DFT results

amorphous In-Zn-O with In:Zn = 1:5, In atom (with a share of the trapped electrons; neighbours O at 2.15, 2.20, 2.22 and 2.28 Å; nearest metal Zn at 2.74 Å; 2.74 Å from the defect) at an O vacancy holding one H (charge -1; as H on metal; the missing O was bonded to 1 In and 3 Zn; nearest metals Zn at 1.8 Å, Zn at 2.0 Å, Zn at 2.2 Å, In at 2.7 Å and Zn at 3.0 Å) by LAK on r2SCAN geometries (remark: such values missed their lab check, which had only other elements; a learned potential made the glass; it may ionize in a larger cell; metals trap two of the electrons, and in HSE06 such forms are almost never as stable as charge +1; includes a lasting rearrangement of the glass) => ¹¹⁵In quadrupolar coupling constant C_Q 132 MHz, EFG asymmetry parameter η 0.83
Al$_{0.5}$Ga$_{0.5}$N (0001) surface, H-covered, reaction H* + H* → H2(g) (recombinative desorption) at two neighbouring top atoms (Ga-H and Ga-H), H on three top atoms in four, 1.02 nm² cell by HSE06-D3(BJ)//r2SCAN+rVV10 (remark: not checked against measurements; one random arrangement of the alloy) => E(separated products) − E(initial state) 2.55 eV, surface reaction energy before desorption of the gaseous product 2.16 eV, energy cost of releasing the product molecule from the surface into the gas phase 0.39 eV
partially F-terminated AlN(0001) (three F to every four top Al atoms), surface Al atom (bonded to 3 N and F; 1.8 Å below the adsorbate-free surface's top heavy atom) beside intact adsorbed H2O, coverage 1.00 per nm² by HSE06 ΔSCF on r2SCAN+rVV10 geometries (remark: its lab check passed, but had no case like this; the slab has an unscreened polarization field; the slab's own field lowers the top's lines by roughly 0.55 eV against the substrate's; a bond of the surface opens) => binding energy offset of the aluminum 2p3/2 photoemission peak from the substrate's own peak 1.04 eV
amorphous Si3N4 with 4.3 NH2 and 4.3 NH per nm², O atom (in a molecule with no bond to the surface; bonded to H and C; accepting an H bond from N, donating an H bond to N) of intact adsorbed MeOH, coverage 0.86 per nm² by r2SCAN+rVV10 (remark: one small patch, and a learned potential made the glass; the surface is metastable, as it has a lower form) => d(O–H) 0.98 Å, d(O–C) 1.42 Å, acceptor···H separation in the H bond accepted from N–H 2.20 Å, H-bond distance between its own H and the accepting N atom 1.95 Å, Δz above the uppermost heavy atom of the adsorbate-free surface -0.2 Å